With MACE-MPA-0 (machine-learned potential), we obtain for YSc2AlN4 (space group P1) a bulk modulus of 147 GPa.

Calculations on Ti4Ta2NbMoC8 (space group Pm) with PET-OMAD-S (machine-learned potential) yield a bulk modulus of 264 GPa.

With PBE, we obtain for rhombohedral MgGeTi₂O₆ (space group R3, rhombohedral) a bulk modulus of 143 GPa.

With PET-OMAD-S (machine-learned potential), we obtain for cubic ordered IrAl₀.₇₅Ga₀.₂₅ (space group Im3̄m, cubic) a bulk modulus of 227 GPa.

With GFN1-xTB (tight binding), we obtain for trigonal Ga₆P₂NAs₃ (space group P31m, trigonal) a bulk modulus of 65 GPa.

With SevenNet-l3i5 (machine-learned potential), we obtain for tetragonal Ag₃Al₄ (space group I4/mmm, tetragonal) a bulk modulus of 91 GPa.

With PET-OMat-S+D3(BJ) (machine-learned potential), we obtain for rhombohedral Sn₃S₅Se (space group R3, rhombohedral) a bulk modulus of 28 GPa.

Calculations on orthorhombic ScAlO₃ (space group Imma, orthorhombic) with SevenNet-l3i5 (machine-learned potential) yield a bulk modulus of 199 GPa. In the lab, ScAlO3 (orthorhombic perovskite, Pnma) shows a bulk modulus of 218 GPa (298 K).

With MACE-MPA-0+D3(BJ) (machine-learned potential), we obtain for monoclinic Zn₂Sn₂AsP₃ (space group C2, monoclinic) a bulk modulus of 77 GPa.

With MACE-MPA-0 (machine-learned potential), we obtain for monoclinic Li₄HfZrO₆ (space group C2, monoclinic) a bulk modulus of 104 GPa.

With PET-MAD-S 1.6 (machine-learned potential), we obtain for monoclinic Ga₅AlN₃As₃ (space group Pm, monoclinic) a bulk modulus of 106 GPa.

With PET-OMat-S (machine-learned potential), we obtain for trigonal Cd₄Mg₃HgS₄Se₄ (space group P3m1, trigonal) a bulk modulus of 49 GPa.

Calculations on trigonal Hf₂S₂SeTe (space group P3m1, trigonal) with rVV10 yield a bulk modulus of 35 GPa.

With PBEsol, we obtain for rhombohedral GaSc₂InO₆ (space group R3, rhombohedral) a bulk modulus of 185 GPa.

Calculations on rhombohedral ScBi₂AlO₆ (space group R3, rhombohedral) with LDA yield a bulk modulus of 138 GPa.

Calculations on monoclinic Bi₂Sb₂SeSTe₄ (space group Cm, monoclinic) with MACE-MPA-0+D3(BJ) (machine-learned potential) yield a bulk modulus of 37 GPa.